Calculated properties

When LiZn2Mn3O8 (C2/m) is calculated with r2SCAN+U, the magnetic moment is 0.7 Bohr magnetons per atom.
When Mg₂Co₃MnS₈ (No. 166) is calculated with r²SCAN, the magnetic moment is 0.3 Bohr magnetons per atom.
We ran r²SCAN on RaZnAm2O5 (I4/mcm) and found that its magnetic moment is 1.3 Bohr magnetons per atom.
When PaBr₃ (No. 2) is calculated with r2SCAN+rVV10, the magnetic moment is 0.5 Bohr magnetons per atom.
When SrCuPuS₄ (No. 11) is calculated with r²SCAN, the magnetic moment is 0.6 Bohr magnetons per atom.
When YCo4B4 (P42/nmc) is calculated with r²SCAN, the magnetic moment is 0.0 Bohr magnetons per atom.
When ScVSn (No. 129) is calculated with r²SCAN, the magnetic moment is 0.0 Bohr magnetons per atom.
When Tl₂Mn₂VSe₄ (No. 12) is calculated with r²SCAN, the magnetic moment is 0.0 Bohr magnetons per atom.
We ran r²SCAN on NiGaCr₄S₈ (No. 216) and found that its magnetic moment is 0.0 Bohr magnetons per atom.
When Cs2Fe(SO4)2·2H2O (P-1) is calculated with r2SCAN+U, the magnetic moment is 0.0 Bohr magnetons per atom.
We ran r2SCAN+rVV10 on Cs₂NbCl₂F₄ (No. 12) and found that its magnetic moment is 0.1 Bohr magnetons per atom.
When SrPd2F11 (I4/mcm) is calculated with r²SCAN, the magnetic moment is 0.1 Bohr magnetons per atom.